Formula, Symmetry, System, Theory, Result
Ag₃VTe₄, P4̄3m, +1% biaxial strain in the (110) plane, PBEsol, lowest ω_opt(Γ) (< 0 if imaginary) 36.05 cm^-1
Nb3VCN2, Immm, -, r2SCAN, intrinsic resistivity at 300 K 47 micro-ohm cm